DFT results

With r2SCAN with HSE06 band edges, we obtain for the point defect W<sub>Nb</sub> in monoclinic GeNb<sub>2</sub>O<sub>6</sub> in Cc (Wyckoff site 4a, x = 0.33, y = 0.26, z = 0.02) (remark: further charges may be stable) a zero-phonon line energy E<sub>ZPL</sub> for capture of a hole by the defect with charge 0 of 1.99 eV, a Franck-Condon shift d<sub>FC</sub> for capture of a hole by a center of charge 0 of 0.47 eV, an average phonon energy ⟨ħω⟩ for hole trapping at a defect of charge 0 of 66 meV, a lower-bound Huang-Rhys factor for capture of a hole by the defect with charge 0 of 7.1, a classical activation barrier to radiationless hole capture at a centre of charge 0 of 1.24 eV and a luminescence peak if a centre of charge 0 captures a hole radiatively of 1.52 eV.